Simulation summary

Q: What does r2SCAN shifted to the HSE06 gap give for Rb2MgNiH6 [P-3m1]?
A: The onset of direct absorption at 1 per μm is 2.88 eV, the calculated onset above band gap is 0.11 eV, the onset of direct absorption at 10 per μm is 2.96 eV, the direct absorption at 589 nm is 0.00 per μm and the efficiency of an ideal solar cell 0.5 μm thick by direct absorption is 5.7 %.

Q: What does r2SCAN shifted to the HSE06 gap give for Bi1 K1 Li6 O6 [R$\bar{3}$m, no. 166]?
A: The onset of direct absorption at 1 per μm is 3.77 eV, the calculated onset above band gap is 0.53 eV, the onset of direct absorption at 10 per μm is 4.07 eV, the direct absorption at 589 nm is 0.00 per μm and the efficiency of an ideal solar cell 0.5 μm thick by direct absorption is 0.3 %.

Q: What does r2SCAN+U shifted to the HSE06 gap give for Li5FeO4 [Pbca]?
A: The onset of direct absorption at 1 per μm is 4.65 eV, the calculated onset above band gap is 0.11 eV, the onset of direct absorption at 10 per μm is 5.34 eV, the direct absorption at 589 nm is 0.00 per μm and the efficiency of an ideal solar cell 0.5 μm thick by direct absorption is 0.0 %.

Task: estimate the r2SCAN+rVV10 shifted to the HSE06 gap result for Be1 F6 Sn2 [C2/c, no. 15].
Answer: onset of direct absorption at 1 per μm 5.36 eV, calculated onset above band gap 0.11 eV, onset of direct absorption at 10 per μm 5.41 eV, direct absorption at 589 nm 0.00 per μm and efficiency of an ideal solar cell 0.5 μm thick by direct absorption 0.0 %

Q: What does r2SCAN shifted to the HSE06 gap give for Ag1 B1 F2 O1 [P2$_{1}$/c, no. 14]?
A: The onset of direct absorption at 1 per μm is 5.00 eV, the calculated onset above band gap is 0.78 eV, the onset of direct absorption at 10 per μm is 7.06 eV, the direct absorption at 589 nm is 0.00 per μm and the efficiency of an ideal solar cell 0.5 μm thick by direct absorption is 0.0 %.

Task: estimate the r2SCAN shifted to the HSE06 gap result for YScO$_{3}$ (yttrium scandate) [R$\bar{3}$, no. 148].
Answer: onset of direct absorption at 1 per μm 6.34 eV, calculated onset above band gap 0.13 eV, onset of direct absorption at 10 per μm 6.48 eV, direct absorption at 589 nm 0.00 per μm and efficiency of an ideal solar cell 0.5 μm thick by direct absorption 0.0 %

Q: What does r2SCAN shifted to the HSE06 gap give for Ba1 O13 Si3 Y4 [P6$_{3}$, no. 173]?
A: The onset of direct absorption at 1 per μm is 6.71 eV, the calculated onset above band gap is 0.47 eV, the onset of direct absorption at 10 per μm is 7.19 eV, the direct absorption at 589 nm is 0.00 per μm and the efficiency of an ideal solar cell 0.5 μm thick by direct absorption is 0.0 %.

Task: estimate the r2SCAN+rVV10 shifted to the HSE06 gap result for C12H17MnN3 [P-1].
Answer: onset of direct absorption at 1 per μm 4.11 eV, calculated onset above band gap 0.02 eV, onset of direct absorption at 10 per μm 5.55 eV, direct absorption at 589 nm 0.00 per μm and efficiency of an ideal solar cell 0.5 μm thick by direct absorption 0.0 %

Q: What does r2SCAN+rVV10 shifted to the HSE06 gap give for layered monoclinic germanium disulfide?
A: The onset of direct absorption at 1 per μm is 3.72 eV, the calculated onset above band gap is 0.25 eV, the onset of direct absorption at 10 per μm is 4.08 eV, the direct absorption at 589 nm is 0.00 per μm and the efficiency of an ideal solar cell 0.5 μm thick by direct absorption is 0.7 %.

Q: What does r2SCAN+U+rVV10 shifted to the HSE06 gap give for F12 Mn1 Sb2 [P$\bar{1}$, no. 2]?
A: The onset of direct absorption at 1 per μm is 5.24 eV, the calculated onset above band gap is 0.61 eV, the onset of direct absorption at 10 per μm is 5.76 eV, the direct absorption at 589 nm is 0.00 per μm and the efficiency of an ideal solar cell 0.5 μm thick by direct absorption is 0.0 %.

Task: estimate the r2SCAN+rVV10 shifted to the HSE06 gap result for As1 Br1 F6 Hg1 [P1, no. 1].
Answer: onset of direct absorption at 1 per μm 3.50 eV, calculated onset above band gap 0.42 eV, onset of direct absorption at 10 per μm 3.82 eV, direct absorption at 589 nm 0.00 per μm and efficiency of an ideal solar cell 0.5 μm thick by direct absorption 1.4 %

Q: What does r2SCAN shifted to the HSE06 gap give for Cs2Np2O7 [C2/m]?
A: The onset of direct absorption at 1 per μm is 3.49 eV, the calculated onset above band gap is 0.33 eV, the onset of direct absorption at 10 per μm is 4.14 eV, the direct absorption at 589 nm is 0.00 per μm and the efficiency of an ideal solar cell 0.5 μm thick by direct absorption is 1.1 %.

Task: estimate the r2SCAN shifted to the HSE06 gap result for Ac1 O8 P2 Sc1 [P$\bar{3}$m1, no. 164].
Answer: onset of direct absorption at 1 per μm 6.43 eV, calculated onset above band gap 0.39 eV, onset of direct absorption at 10 per μm 6.80 eV, direct absorption at 589 nm 0.00 per μm and efficiency of an ideal solar cell 0.5 μm thick by direct absorption 0.0 %

Task: estimate the r2SCAN shifted to the HSE06 gap result for Na1 O8 Ta3 [Ibam, no. 72].
Answer: onset of direct absorption at 1 per μm 4.49 eV, calculated onset above band gap 0.22 eV, onset of direct absorption at 10 per μm 5.24 eV, direct absorption at 589 nm 0.00 per μm and efficiency of an ideal solar cell 0.5 μm thick by direct absorption 0.0 %

Task: estimate the r2SCAN+U+rVV10 shifted to the HSE06 gap result for Br4 Fe1 Mg1 [C2/m, no. 12].
Answer: onset of direct absorption at 1 per μm 3.67 eV, calculated onset above band gap 0.44 eV, onset of direct absorption at 10 per μm 4.98 eV, direct absorption at 589 nm 0.00 per μm and efficiency of an ideal solar cell 0.5 μm thick by direct absorption 1.2 %

Q: What does r2SCAN+rVV10 shifted to the HSE06 gap give for F2 H4 Mn1 N2 [C2/m, no. 12]?
A: The onset of direct absorption at 1 per μm is 3.16 eV, the calculated onset above band gap is 0.04 eV, the onset of direct absorption at 10 per μm is 3.18 eV, the direct absorption at 589 nm is 0.00 per μm and the efficiency of an ideal solar cell 0.5 μm thick by direct absorption is 3.0 %.

Task: estimate the r2SCAN shifted to the HSE06 gap result for Ac1 Np1 O6 Tm1 [P$\bar{3}$1c, no. 163] (remark: 4f levels left out).
Answer: onset of direct absorption at 1 per μm 3.97 eV, calculated onset above band gap 0.04 eV, onset of direct absorption at 10 per μm 4.91 eV, direct absorption at 589 nm 0.00 per μm and efficiency of an ideal solar cell 0.5 μm thick by direct absorption 0.0 %

Q: What does r2SCAN shifted to the HSE06 gap give for Al2 S2 Se2 Zn1 [C2, no. 5]?
A: The onset of direct absorption at 1 per μm is 3.81 eV, the calculated onset above band gap is 0.31 eV, the onset of direct absorption at 10 per μm is 4.52 eV, the direct absorption at 589 nm is 0.00 per μm and the efficiency of an ideal solar cell 0.5 μm thick by direct absorption is 0.4 %.

Q: What does r2SCAN+rVV10 shifted to the HSE06 gap give for H2 Ho1 I4 La1 [P$\bar{6}$m2, no. 187] (remark: 4f levels left out)?
A: The onset of direct absorption at 1 per μm is 4.07 eV, the calculated onset above band gap is 0.54 eV, the onset of direct absorption at 10 per μm is 4.39 eV, the direct absorption at 589 nm is 0.00 per μm and the efficiency of an ideal solar cell 0.5 μm thick by direct absorption is 0.4 %.

Q: What does r2SCAN+rVV10 shifted to the HSE06 gap give for Ca1 I4 Pb1 [C2/m, no. 12]?
A: The onset of direct absorption at 1 per μm is 3.66 eV, the calculated onset above band gap is 0.24 eV, the onset of direct absorption at 10 per μm is 4.03 eV, the direct absorption at 589 nm is 0.00 per μm and the efficiency of an ideal solar cell 0.5 μm thick by direct absorption is 0.8 %.

Q: What does r2SCAN+rVV10 shifted to the HSE06 gap give for Ba1 Ce2 S8 Si2 [Cc, no. 9]?
A: The onset of direct absorption at 1 per μm is 3.81 eV, the calculated onset above band gap is 0.05 eV, the onset of direct absorption at 10 per μm is 5.87 eV, the direct absorption at 589 nm is 0.00 per μm and the efficiency of an ideal solar cell 0.5 μm thick by direct absorption is 0.2 %.

Task: estimate the r2SCAN shifted to the HSE06 gap+SOC result for TlPb3Br7 [C2/m].
Answer: onset of direct absorption at 1 per μm 2.99 eV, calculated onset above band gap 0.17 eV, onset of direct absorption at 10 per μm 3.06 eV, direct absorption at 589 nm 0.00 per μm and efficiency of an ideal solar cell 0.5 μm thick by direct absorption 4.4 %

Q: What does r2SCAN shifted to the HSE06 gap give for Am1 F8 Y2 [C2/m, no. 12]?
A: The onset of direct absorption at 1 per μm is 3.37 eV, the calculated onset above band gap is 0.54 eV, the onset of direct absorption at 10 per μm is 4.54 eV, the direct absorption at 589 nm is 0.00 per μm and the efficiency of an ideal solar cell 0.5 μm thick by direct absorption is 2.1 %.

Task: estimate the r2SCAN+rVV10 shifted to the HSE06 gap result for Cl8 K1 Pu2 Tl1 [P2/m, no. 10].
Answer: onset of direct absorption at 1 per μm 3.18 eV, calculated onset above band gap 0.17 eV, onset of direct absorption at 10 per μm 5.50 eV, direct absorption at 589 nm 0.00 per μm and efficiency of an ideal solar cell 0.5 μm thick by direct absorption 1.7 %